hafnium titanium aluminum carbide (HfTi3Al2C2) (space group P3m1, No. 156), substitutional niobium impurity at the titanium site (NbTi) (site 3 of 3), 1-in-12 replacement | DFT-PBEsol | energy of substitution 0.2 eV
Bi3 O1 Se3 (space group P63/m, No. 176), (0001)-oriented surface, 9.0 Å slab | hybrid DFT (HSE06) | calculated VBM–CBM gap 0.0 eV
intermetallic LaAu3 (space group P63/mmc, No. 194) | PET-OMat-S (machine-learned potential) | single-crystal elastic constant C44 34.30 GPa | Poisson's ratio (Voigt–Reuss–Hill average) 0.386 | longitudinal sound velocity v_l (polycrystalline) 2.876 km s⁻¹ | S-wave velocity of the polycrystalline material 1.239 km s⁻¹ | elastic Debye temperature θ_D 146.3 K
Ti6Ni2N (space group C2/m), (110) surface, 11.4 Å film | DFT-PBEsol | specific surface energy 2.5 J/m2